Compound  Symmetry  Case  Method  Result
ordered Sn0.25Si0.75C  #156  (0001)-plane biaxial strain: +3%  GFN1-xTB (tight binding)  energy relative to the unstrained cell 30.43 meV/atom; mean in-plane stress, positive in tension 13.08 GPa
ClRb  #221  (110)-plane biaxial strain: -2.4%  RPBE  energy relative to the unstrained cell 2.741 meV/atom; mean in-plane stress, positive in tension -0.546 GPa
SiTi  #65  (001)-plane biaxial strain: +3%  PET-OMAD-S (machine-learned potential)  energy relative to the unstrained cell 16.13 meV/atom; mean in-plane stress, positive in tension 5.649 GPa
AlN8ScY6  #12  -1% uniaxial strain parallel to [001]  PBEsol  energy relative to the unstrained cell 1.147 meV/atom; uniaxial stress, positive in tension -2.704 GPa